Task: estimate the r²SCAN on r²SCAN+rVV10 geometries result for one Ne atom in glassy MgSiO<sub>3</sub> (at one cell's lowest site, centred 2.62 Å from the nearest atom of the undisturbed glass, closest contact Ne to O 2.71 Å) (remark: not checked against measurements; a learned potential made the glass).
Answer: incorporation energy relative to the isolated gas species (negative if bound) 0.08 eV

Task: estimate the r2SCAN result for Fe on Ta's site in TaN (P-6m2) (remark: not checked against measurements).
Answer: defect formation energy of dissolved Fe, chemical potentials fixed by bulk Fe and bulk Ta 2.74 eV

Task: estimate the optB86b-vdW on r²SCAN geometries result for an yttrium-for-silicon substitution (Y<sub>Si</sub>) in TiSi<sub>2</sub> (titanium disilicide) (Cmcm) (the lowest of the inequivalent sites, rich limits set by the pure elements or spontaneous vacancies, ignoring other compounds) (remark: not checked against measurements).
Answer: heat of solution of bulk yttrium at the Ti-rich limit 1.12 eV and heat of solution of bulk yttrium at the Si-rich limit 1.96 eV

Q: What does PBEsol on r²SCAN geometries give for a cobalt-for-rhodium substitution (Co<sub>Rh</sub>) in RhSi (rhodium silicide) (Pnma) (rich limits set by the pure elements or spontaneous vacancies, ignoring other compounds) (remark: not checked against measurements)?
A: The heat of solution of bulk cobalt at the Rh-rich limit is 0.76 eV and the heat of solution of bulk cobalt at the Si-rich limit is -1.01 eV.

Task: estimate the PBEsol on r²SCAN geometries result for Ca on Si's site in NiSi2 (Fm-3m) (remark: not checked against measurements).
Answer: defect formation energy of dissolved Ca, chemical potentials fixed by bulk Ca and bulk Si 1.32 eV

Q: What does r²SCAN+rVV10 on r²SCAN geometries give for an extra Cd atom in amorphous Si3N4 (charge +1, Fermi level at mid-gap, mean over cells' lowest sites) (remark: not checked against measurements; a learned potential made the glass; the guest binds to a flaw of the glass in some cells; charge or spin leaves the guest in some cells)?
A: The E<sub>sol</sub> (ref. bulk Cd) is 1.67 eV and the E<sub>sol</sub> vs. isolated Cd atom is 0.34 eV.

Q: What does PBEsol on r²SCAN geometries give for a sodium-for-aluminum substitution (Na<sub>Al</sub>) in intermetallic ScAl (Pm-3m) (remark: not checked against measurements)?
A: The defect formation energy of dissolved Na, chemical potentials fixed by bulk Na and bulk Al is 1.90 eV.

Task: estimate the PBEsol on r²SCAN geometries result for a vanadium-for-titanium substitution in TiSi (titanium monosilicide) (Pnma) (remark: not checked against measurements).
Answer: defect formation energy of dissolved V, chemical potentials fixed by bulk V and bulk Ti 0.85 eV